Crystal  Space group  Functional  Remark  Hole effective mass mh* harmonically averaged over directions [m_e]
CsF7LuY  Amm2  r2SCAN meta-GGA  doubtful  6.600